First-principles data

We ran r²SCAN on Au5 Ca1 Mg4 (P4/mmm) and found that its interband ε2 at 3 eV is 3.3 and its interband ε2 at 5 eV is 3.2.
We ran r²SCAN on HfRh2Au (P4/mmm) and found that its interband ε2 at 0.5 eV is 23, its interband ε2 at 0.75 eV is 27, its interband ε2 at 1 eV is 19, its interband ε2 at 1.25 eV is 17, its interband ε2 at 1.5 eV is 14 and its interband ε2 at 2 eV is 23.
When Sc4Ir2CuZn (R-3m) is calculated with r²SCAN, the interband ε2 at 3 eV is 9.8 and the interband ε2 at 5 eV is 13.
We ran r²SCAN on La2PtSi2 (C2/m) and found that its interband ε2 at 0.5 eV is 47, its interband ε2 at 0.75 eV is 32, its interband ε2 at 1 eV is 21, its interband ε2 at 1.25 eV is 17, its interband ε2 at 1.5 eV is 18 and its interband ε2 at 2 eV is 17.
When MgTiIrIn (P4mm) is calculated with r²SCAN, the interband ε2 at 3 eV is 25 and the interband ε2 at 5 eV is 9.1.
When Au4 Sc1 Zr1 (P4/mmm) is calculated with r²SCAN, the interband ε2 at 0.5 eV is 13, the interband ε2 at 0.75 eV is 12, the interband ε2 at 1 eV is 20, the interband ε2 at 1.25 eV is 18, the interband ε2 at 1.5 eV is 18 and the interband ε2 at 2 eV is 22.
We ran r²SCAN on Ag1 Ba1 Zn2 (R3m) and found that its interband ε2 at 3 eV is 5.5 and its interband ε2 at 5 eV is 3.4.
We ran r²SCAN on Mg5 Y4 (I4/mmm) and found that its interband ε2 at 3 eV is 7.8 and its interband ε2 at 5 eV is 4.0.
When N1 Si3 Ti5 (P63/mcm) is calculated with r²SCAN, the interband ε2 at 3 eV is 15 and the interband ε2 at 5 eV is 9.3.
We ran r²SCAN on ScCoCuIn (F-43m) and found that its interband ε2 at 3 eV is 9.7 and its interband ε2 at 5 eV is 11.
We ran r²SCAN on Cu11 La3 (Immm) and found that its interband ε2 at 0.5 eV is 112, its interband ε2 at 0.75 eV is 56, its interband ε2 at 1 eV is 37, its interband ε2 at 1.25 eV is 31, its interband ε2 at 1.5 eV is 24 and its interband ε2 at 2 eV is 14.
We ran r²SCAN on Cu1 La8 Zn2 (C2/m) and found that its interband ε2 at 3 eV is 8.4 and its interband ε2 at 5 eV is 4.7.
When Ag3Au12Sb (P4/mmm) is calculated with r²SCAN, the interband ε2 at 3 eV is 8.5 and the interband ε2 at 5 eV is 4.8.
We ran r²SCAN on Sn3 Y4 (I-43d) and found that its interband ε2 at 3 eV is 11 and its interband ε2 at 5 eV is 8.0.
We ran r²SCAN on SrIrSn2 (P21/m) and found that its interband ε2 at 3 eV is 8.7 and its interband ε2 at 5 eV is 6.8.
We ran r²SCAN on O6 Pt1 Rh2 Zn1 (Cmmm) and found that its interband ε2 at 0.5 eV is 25, its interband ε2 at 0.75 eV is 18, its interband ε2 at 1 eV is 9.1, its interband ε2 at 1.25 eV is 4.9, its interband ε2 at 1.5 eV is 3.4 and its interband ε2 at 2 eV is 2.2.